First-principles data

optB88-vdW//r²SCAN+rVV10 gives the reaction O-H* + Mo(NMe2)4 → O-Mo(NMe2)3* + HNMe2 (Mo(NMe2)4 = tetrakis(dimethylamido)molybdenum) on amorphous HfO2 with 6.7 OH per 100 Å² of surface (1.19 nm² cell) (remark: not checked against measurements; one patch of a glass that a learned potential made) a reaction energy including product desorption, relative to the separated reactants of -1.08 eV. transition-state theory on r²SCAN+rVV10 predicts that the reaction Ru(tmm)(CO)3 → Ru(tmm)(CO)2* + CO* (Ru(tmm)(CO)3 = tricarbonyl(trimethylenemethane)ruthenium) at a full inhibitor layer of pinacolborane (bound by HBpin → HBpin*; 2.2 per nm²) on pristine (100) surface of TiN (1.78 nm² cell, gas at 10 Pa) (remark: not checked against measurements; from a constrained structure, not a true saddle; with estimated vibrations) has an Arrhenius activation energy of the reaction from the adsorbed state at 250 °C of 1.19 eV, a log10 of the first-order pre-exponential factor for reaction of the adsorbed species in s⁻¹ at 250 °C of 11.3, a log10 of the rate constant from the adsorbed state in s⁻¹ at 250 °C of -0.2, a log k_b (base 10, backward reaction, s⁻¹) at 250 °C of 8.4 and a log₁₀ of the forward reaction rate per surface site (s⁻¹) at 250 °C, back reaction ignored of -10.7. transition-state theory on HSE06-D3(BJ)//r²SCAN+rVV10 predicts that the reaction [C8H17O3P]H* + Hf(NMe2)4 → [C8H17O3P]Hf(NMe2)3* + HNMe2 (Hf(NMe2)4 = tetrakis(dimethylamido)hafnium) at a full inhibitor layer of octylphosphonic acid (bound by OctPO3H2 + OH* → PC8H18O3* + H2O; 4.1 per nm²), less one molecule per cell, on amorphous SiO2 with 4.1 OH per nm² (1.45 nm² cell, gas at 10 Pa) (remark: not checked against measurements; a higher saddle may lie on the way; an unconfirmed saddle; one patch of a glass that a learned potential made; the reference layer relaxed to a lower form; the separated products may be too high; the slab has a lower form; with estimated vibrations) has a log₁₀ of the net reaction rate per surface site (s⁻¹) at 150 °C, side reactions ignored of 0.4, a log₁₀ of the net reaction rate per surface site (s⁻¹) at 250 °C, side reactions ignored of -0.3 and a log₁₀ of the net reaction rate per surface site (s⁻¹) at 350 °C, side reactions ignored of -0.7.